Calculated properties

Al2 N4 Sr3 (space group Pnna, #52) was studied in r2SCAN meta-GGA, where its ion-clamped dielectric constant (r²SCAN) equals 5.02.
Within r2SCAN meta-GGA, olivine-type NaLuSiO4 is found to have an ion-clamped dielectric constant (r²SCAN) of 2.90.